Simulation summary

Compound & Symmetry & Case & Theory & Remark & Electron effective mass m* [m0] & measured \\
\hline
W2Mo2SSe7 & Cm & (100) plane strained biaxially by +0.75% & PBE+D3(BJ) & doubtful & 0.52 & - \\
GeSn5N8 & F-43m & under uniaxial strain of +1.5% in the [001] direction & PBEsol & doubtful: the gap is so narrow that the bands may be inverted & 0.10 & - \\
Sn5Ge3O8 & P4mm & ordered P4mm structure with 50% unlike-atom pairs & optB86b-vdW & - & 0.31 & - \\
rhombohedral CsGeBr3 & R3m & +1.5% shear strain between [0001] and [11-20] & LDA & doubtful: the result may have an error that comes from the set-up or the analysis & 0.12 & - \\
PbGeSiO6 & P2 & - & LAK & - & 0.62 & - \\
WMoS2Se2 & P-6m2 & - & GFN1-xTB (tight binding) & doubtful: it relaxed to a cell whose proportions differ from the given one's by over 8% & 0.83 & - \\
brookite (titania) & - & (010) plane strained biaxially by +1.6% & PBEsol & - & 1.31 & unstrained TiO2 (anatase, I41/amd): electron mass 1 m_e (smallest effective mass, slightly oxygen-deficient) \\
SrO (strontia) & P4/nmm & - & r2SCAN+rVV10 & - & 0.41 & SrO (Fm-3m): electron mass 0.77 m_e (polaron, Hall mobility) \\
AlNbO4 & Imm2 & +3% biaxial strain in the (001) plane, other dimensions held & PBE & doubtful & 3.44 & - \\
ScAlSi2O7 & C2 & under biaxial strain of +1.5% in the (100) plane, other dimensions fixed & PBE & - & 1.65 & - \\
Li2TaNbO6 (lithium tantalum niobium oxide) & R3 & under uniaxial strain of +2% in the [0001] direction & PBEsol & - & 1.23 & - \\
Al5PAsSb3 & R3m & - & PBEsol & - & 0.12 & - \\
InAlN2 (indium aluminum nitride) & P3m1 & - & r2SCAN & - & 0.17 & - \\
Li2RhScO4 (lithium rhodium scandium oxide) & P-3m1 & fixed Li2RhAlO4 cell & PBEsol & - & 0.82 & - \\
Cs2Pb2Cl3Br3 & Pmm2 & - & revPBE & - & 0.34 & - \\
YGaInN3 (yttrium gallium indium nitride) & P3m1 & fixed YScInN3 cell & PBE+rVV10L & - & 0.11 & - \\